Calculated properties

Task: estimate the DFT-r2SCAN result for Y2Rh5Al2Sn [P4/mbm].
Answer: interband ε2 (0.5 eV) 50, interband ε2 (0.75 eV) 42, interband ε2 (1 eV) 50, interband ε2 (1.25 eV) 32, interband ε2 (1.5 eV) 27 and interband ε2 (2 eV) 19

Task: estimate the DFT-r2SCAN result for hexagonal Ni2TaAl [P63/mmc, no. 194].
Answer: interband ε2 (0.5 eV) 12, interband ε2 (0.75 eV) 18, interband ε2 (1 eV) 30, interband ε2 (1.25 eV) 25, interband ε2 (1.5 eV) 12 and interband ε2 (2 eV) 18

Q: What does DFT-r2SCAN give for tetragonal ordered Mg0.5Zn0.5Pd [P4/mmm, no. 123]?
A: The interband ε2 (0.5 eV) is 70, the interband ε2 (0.75 eV) is 29, the interband ε2 (1 eV) is 22, the interband ε2 (1.25 eV) is 17, the interband ε2 (1.5 eV) is 13 and the interband ε2 (2 eV) is 10.

Task: estimate the DFT-r2SCAN result for tetragonal CaPd4In6 [I-42m, no. 121].
Answer: interband ε2 (3 eV) 12 and interband ε2 (5 eV) 5.0